First-principles data

Q: What does r2SCAN give for the (100) surface of MoAlGe (space group F222)?
A: The surface energy σ is 2.18 J m⁻².

Q: What does derived from a search for surface states (r2SCAN) give for Sn$_{2}$Sr$_{3}$O$_{7}$ (space group Cmcm) (remark: the crystal distorts in a learned potential)?
A: The surface-to-bulk band gap ratio (semilocal DFT) is 95 %.

Task: estimate the r2SCAN result for a (110)-oriented InLiSi$_{2}$O$_{6}$ clinopyroxene surface (atoms: as cut).
Answer: VBM depth below vacuum (semi-local functional) 6.82 eV and depth of the conduction band minimum below the vacuum level in semilocal DFT 2.25 eV

Q: What does r2SCAN give for HgCuAgSiSe$_{4}$ (space group I$\bar{4}$)?
A: The atomic volume is 24.1 Å^3/atom.

Task: estimate the r2SCAN result for L12 Au$_{3}$Ag.
Answer: modulus of rigidity (G) 23 GPa and modulus of elasticity 66 GPa

Q: What does r2SCAN give for L12 CuPt$_{3}$?
A: The calculated density is 18.67 g cm⁻³, the energy relative to the most stable decomposition products is -17 meV per atom, the cohesive energy E$_{c}$ is 5.37 eV per atom and the total density of states (TDOS) at E$_{F}$ is 0.79 per eV per atom.

Q: What does HSE06 give for Pb$_{6}$O$_{10}$B$_{3}$Br (space group Pbcm)?
A: The computed smallest valence-to-conduction band separation at the same k-point is 3.89 eV.

Q: What does DD-RSH-CAM with spin-orbit coupling give for BaHfB$_{2}$O$_{6}$ (space group R$\bar{3}$c)?
A: The offset of the lowest direct gap above the band gap calculated with DD-RSH-CAM is 0.00 eV.